DFT results

When Bi4Sb4Se6Te5S (Pm) is calculated with PBEsol+D3, the average electron effective mass is 0.18 m₀.

When Zn2Mg3O5 (C2/m) is calculated with GGA-PBE, the unit cell dimension a is 10.06 Å, the b-axis lattice constant is 3.032 Å, the lattice parameter c is 7.417 Å, the crystallographic density D_x is 4.787 g cm⁻³, the mean NN distance is 2.130 Å and the conventional-cell β is 119.5 deg.